We ran CHGNet 0.3.0 (machine-learned potential) on orthorhombic Si₃C in Imm2 (-3% (001) biaxial strain) and found that its lowest optical phonon frequency at Γ (imaginary shown as negative) is 91.06 cm-1.
When rhombohedral YTlSe₃ in R3m is calculated with MACE-MPA-0+D3(BJ) (machine-learned potential), the lowest optical phonon frequency at Γ (imaginary shown as negative) is 25.42 cm-1.
When triclinic MgGa₂S₃Se in P1 (same cell size and shape as CdGa₂S₃Se) is calculated with DFT-PBEsol, the lowest optical phonon frequency at Γ (imaginary shown as negative) is 92.61 cm-1, the mean electronic dielectric constant ε∞ is 5.728 and the orientationally averaged refractive index in the long-wavelength limit is 2.393.
We ran Stillinger-Weber (force field) on trigonal Hg₂Zn₄Se₃Te₃ in P3m1 and found that its lowest optical phonon frequency at Γ (imaginary shown as negative) is 24.47 cm-1.
When Cd3ZnIn2 in P4/mmm is calculated with DFT-PBEsol, the lowest optical phonon frequency at Γ (imaginary shown as negative) is 10.49 cm-1.
We ran MACE-MPA-0 (machine-learned potential) on W2Cr3Si in Amm2 and found that its lowest optical phonon frequency at Γ (imaginary shown as negative) is 93.71 cm-1.
We ran DFT-PBEsol on Ag2ZnSiO4 in Pc (+3% biaxial strain in the (001) plane) and found that its lowest optical phonon frequency at Γ (imaginary shown as negative) is 41.31 cm-1.
We ran DFT-PBEsol on tetragonal Ti₄CuAl₃ in P4/mmm and found that its lowest optical phonon frequency at Γ (imaginary shown as negative) is 100.3 cm-1, its phonon-limited in-plane resistivity ρab at room temperature is 18.91 μΩ·cm, its e-ph resistivity at room temperature (I ∥ c) is 48.38 μΩ·cm, its λe-ph is 0.282 and its conduction-electron mean free path at room temperature is 6.045 nm.